Calculated properties

## cubic Bi12Rh4Sr [Im-3, #204]
r2SCAN+rVV10 results
remark: metallic, and in good metals electrons carry most of the heat
bulk-to-shear modulus ratio: 2.22
longitudinal speed of sound: 3.46 km s⁻¹
transverse speed of sound: 1.83 km s⁻¹
mean sound speed: 2.05 km s⁻¹
Debye temperature: 203 K
κ_min: 0.44 W m⁻¹ K⁻¹

## orthorhombic CuIrMg3 [Cmcm, #63]
DFT (r2SCAN) results
remark: metallic, and in good metals electrons carry most of the heat
bulk-to-shear modulus ratio: 2.24
longitudinal speed of sound: 4.24 km s⁻¹
transverse speed of sound: 2.25 km s⁻¹
mean sound speed: 2.51 km s⁻¹
Debye temperature: 295 K
κ_min: 0.76 W m⁻¹ K⁻¹